Computed values

When Si2GeO6 (C2) is calculated with PBEsol, the me* is 0.52 m_0.

When Ag2PbPI (P3m1) is calculated with rev-vdW-DF2, the me* is 0.15 m_0.

When trigonal lanthanum lutetium oxide (P-3m1, #164) is calculated with AM05 (remark: doubtful), the me* is 1.14 m_0.

We ran PBEsol on monoclinic dicesium mercury tetrabromide (P21, #4) (in the Cs2HgI4 lattice) and found that its me* is 0.60 m_0.